Q: What does r2SCAN+rVV10 give for the reaction O-H* + ZrCp(NMe2)3 → O-Zr(C5H5)(NMe2)2* + HNMe2 (first ligand exchange) on hydroxylated monoclinic HfO2(-111) with 2.3 terminal OH, 2.3 bridging OH and 2.3 H2O per nm² (periodic surface cell, 1.31 nm²)?
A: The bond distance of the new Zr-O bond in the product state is 2.29 Å.

Q: What does r2SCAN+rVV10 give for the reaction Ga-O-H* + ZrCl4 → Ga-O-ZrCl3* + HCl (next cycle's ligand exchange; following O-H* + GaMe3 → O-GaMe2* + CH4 and then O-GaMe2* + H2O → O-GaMe(OH)* + CH4 and then O-GaMe(OH)* + H2O → O-Ga(OH)2* + CH4; the grafted Ga is bonded to one O and one OH of the surface) on α-cristobalite SiO2(101) slab with 4.9 single Si–OH groups per square nanometer of surface (slab area 1.63 nm² per cell) (remark: the starting surface has a lower form)?
A: The final-state Zr–O bond length (new bond) is 1.90 Å.